Simulation summary

Formula & Space group & System & Functional & Remark & Result \\
\hline
Mg$_2$Co$_2$Ga & Immm & - & PBEsol & - & density of states within about 0.2 eV of the Fermi level 0.591 states/eV per atom; spin polarisation near the Fermi level -11.87 %; largest spin moment on one atom 0.625 μB \\
SrCuMnGe$_2$ & I-4m2 & +2% uniaxial strain parallel to [001] & LDA & - & density of states within about 0.2 eV of the Fermi level 0.606 states/eV per atom; spin polarisation near the Fermi level -3.83 %; largest spin moment on one atom 2.673 μB; magnetocrystalline anisotropy (positive for an easy axis) -0.024 meV/atom; magnetocrystalline anisotropy per volume (positive for an easy axis) -0.220 MJ/m³; orbital moment of the most magnetic element 0.019 μB \\
MoIrNi & P2$_1$/m & (001) biaxial strain, ε = -0.5% & PBEsol & - & density of states within about 0.2 eV of the Fermi level 0.747 states/eV per atom; energy relative to the unstrained cell 0.887 meV/atom; mean in-plane stress, positive in tension -2.229 GPa \\
GeSeTe & - & sheet & HSE06 & - & density of states within about 0.2 eV of the Fermi level 0.319 states/eV per atom \\
Hf$_6$IrCo & I4/mmm & - & r²SCAN & - & density of states within about 0.2 eV of the Fermi level 1.048 states/eV per atom; largest spin moment on one atom 0.001 μB \\
Mn$_4$GaZn & Cmmm & - & PBEsol & - & density of states within about 0.2 eV of the Fermi level 0.879 states/eV per atom \\
ErAuAg4 & F-43m & - & r²SCAN & not the ground state & density of states within about 0.2 eV of the Fermi level 1.787 states/eV per atom; spin polarisation near the Fermi level -69.12 %; largest spin moment on one atom 2.556 μB \\
VAg$_3$ & P6$_3$/mmc & - & PBEsol & - & density of states within about 0.2 eV of the Fermi level 0.990 states/eV per atom; largest spin moment on one atom 2.498 μB \\
La$_2$Ru$_3$CoAl$_4$ & P-4m2 & - & optB88-vdW & - & density of states within about 0.2 eV of the Fermi level 0.514 states/eV per atom \\
LaIrPd & Imma & (001) biaxial strain, ε = +1.5% & rMS-RPBEl & - & density of states within about 0.2 eV of the Fermi level 0.655 states/eV per atom \\
ScAuGa & P-62m & - & HSE06 & - & density of states within about 0.2 eV of the Fermi level 0.178 states/eV per atom \\
LiRu$_3$C & Pm-3m & - & PBEsol+SOC & - & density of states within about 0.2 eV of the Fermi level 1.251 states/eV per atom \\